DFT results

r²SCAN run on In7 Nd1 Rh2 (space group P4/mmm, #123) finished: crystallographic density Dx = 8.23 g/cm3, ΔE vs. competing phases = 126 meV/atom, density of states at the Fermi level = 0.45 per eV per atom
r²SCAN run on La2 Ni3 (space group Cmce, #64) finished: crystallographic density Dx = 7.95 g/cm3, ΔE vs. competing phases = 3 meV/atom, cohesive energy = 4.63 eV per atom, density of states at the Fermi level = 0.84 per eV per atom
r²SCAN run on Be1 Rh1 (space group Pm-3m, #221) finished: crystallographic density Dx = 8.80 g/cm3, ΔE vs. competing phases = -70 meV/atom, cohesive energy = 5.25 eV per atom, density of states at the Fermi level = 0.62 per eV per atom; vs experimental value: density 9.036 g/cm³ (X-ray density)
r²SCAN run on F4 S2 Sm2 Sr1 (space group P-4m2, #115) finished: crystallographic density Dx = 5.58 g/cm3
GGA-PBE run on V1 W1 (space group P4/nmm, #129) finished: crystallographic density Dx = 13.21 g/cm3, ΔE vs. competing phases = 1 meV/atom, cohesive energy = 6.95 eV per atom, density of states at the Fermi level = 0.89 per eV per atom
r²SCAN run on As1 Nb1 Tc2 (space group Fm-3m, #225) finished: crystallographic density Dx = 10.16 g/cm3, ΔE vs. competing phases = 171 meV/atom, cohesive energy = 5.67 eV per atom, density of states at the Fermi level = 0.19 per eV per atom
r2SCAN+rVV10 run on gasparite-(La) (lanthanum arsenate) finished: crystallographic density Dx = 5.60 g/cm3, ΔE vs. competing phases = -204 meV/atom, cohesive energy = 5.78 eV per atom
GGA-PBE run on CsCl-type MgPd (space group Pm-3m, #221) finished: crystallographic density Dx = 6.70 g/cm3, ΔE vs. competing phases = -130 meV/atom, cohesive energy = 3.33 eV per atom, density of states at the Fermi level = 0.43 per eV per atom
vdW-DF-cx run on Ag1 S4 Ti2 (space group P3m1, #156) finished: crystallographic density Dx = 4.42 g/cm3, ΔE vs. competing phases = 69 meV/atom, density of states at the Fermi level = 0.56 per eV per atom
r²SCAN run on LiPdZn (space group Cmmm) finished: crystallographic density Dx = 7.14 g/cm3, cohesive energy = 2.84 eV per atom, density of states at the Fermi level = 0.26 per eV per atom
r2SCAN+rVV10 run on matlockite-type lead fluorobromide finished: crystallographic density Dx = 7.71 g/cm3, ΔE vs. competing phases = -44 meV/atom, cohesive energy = 3.68 eV per atom
r2SCAN+rVV10 run on fluorite-type strontium bromide finished: crystallographic density Dx = 4.14 g/cm3, ΔE vs. competing phases = 19 meV/atom, cohesive energy = 4.04 eV per atom; vs experimental value: SrBr2 (P4/n): cohesive energy 263.6 kcal/mol, or 3.81 eV per atom; SrBr2 (tetragonal, P4/n): density 4.216 g/cm³ (298 K)
r²SCAN run on Cd1 F4 Nd4 S5 (space group P4/nmm, #129) finished: crystallographic density Dx = 5.97 g/cm3, ΔE vs. competing phases = 19 meV/atom
GGA-PBE run on Al4 Cu1 Ni3 (space group Im-3m, #229) finished: crystallographic density Dx = 5.84 g/cm3, ΔE vs. competing phases = 13 meV/atom, cohesive energy = 4.49 eV per atom, density of states at the Fermi level = 0.33 per eV per atom
r²SCAN run on Ti3Ru5Ge2 (space group R-3m) finished: crystallographic density Dx = 9.49 g/cm3, cohesive energy = 6.11 eV per atom
r²SCAN run on Ag1 Cd1 In1 S3 (space group P1, #1) finished: crystallographic density Dx = 4.80 g/cm3, ΔE vs. competing phases = 14 meV/atom, cohesive energy = 3.17 eV per atom